Computed values

monoclinic AgGaSTe (Cc) by PBEsol (remark: without LO-TO splitting) → highest zone-center phonon 323 cm⁻¹
In2PSb (P3m1) by MACE-MPA-0 (machine-learned potential) (remark: without LO-TO splitting) → highest zone-center phonon 314 cm⁻¹
Ba2N (P4/nmm), on the lattice of Ba2O by r2SCAN (remark: without LO-TO splitting) → highest zone-center phonon 504 cm⁻¹
rhombohedral cesium lanthanum sulfide (CsLaS2) (R-3m), on the lattice of CsErS2 by SevenNet-0+D3(BJ) (machine-learned potential) (remark: without LO-TO splitting) → highest zone-center phonon 284 cm⁻¹
LiCuAl2Se4 (I-4) by LC-ωPBE (remark: without LO-TO splitting) → highest zone-center phonon 403 cm⁻¹
Zr4B2SnGe (P-6m2) by PBEsol (remark: without LO-TO splitting) → highest zone-center phonon 562 cm⁻¹
Ta3Pd (Pm-3n) by MACE-MPA-0 (machine-learned potential) (remark: without LO-TO splitting) → highest zone-center phonon 123 cm⁻¹
TiW (Fd-3m) by PET-OMAD-S (machine-learned potential) (remark: without LO-TO splitting) → highest zone-center phonon 270 cm⁻¹
tetragonal Ge2VW3 (P4/mmm) by r2SCAN (remark: without LO-TO splitting) → highest zone-center phonon 335 cm⁻¹
AsOF (Pna21), +3% uniaxial strain along [001] by HSE06+D3(BJ) (remark: without LO-TO splitting) → highest zone-center phonon 839 cm⁻¹
monoclinic AsAuCO (P21/m), on the lattice of AgAsCO by r²SCAN+D3(BJ) (remark: without LO-TO splitting) → highest zone-center phonon 1991 cm⁻¹
monoclinic Sr5CaAg4In2 intermetallic (C2/m) by PBEsol (remark: without LO-TO splitting) → highest zone-center phonon 168 cm⁻¹
Cs2AuBr (P4/mmm) by BEEF-vdW (remark: without LO-TO splitting) → highest zone-center phonon 68 cm⁻¹
trigonal CsGeI6Sb (P312), at 3 GPa by MACE-MPA-0 (machine-learned potential) (remark: without LO-TO splitting) → highest zone-center phonon 175 cm⁻¹
trigonal Ga6SSe5 (P3m1), at 6 GPa by MACE-MPA-0+D3(BJ) (machine-learned potential) (remark: without LO-TO splitting) → highest zone-center phonon 336 cm⁻¹
KAgO2 (Pmmm) by r2SCAN (remark: without LO-TO splitting) → highest zone-center phonon 578 cm⁻¹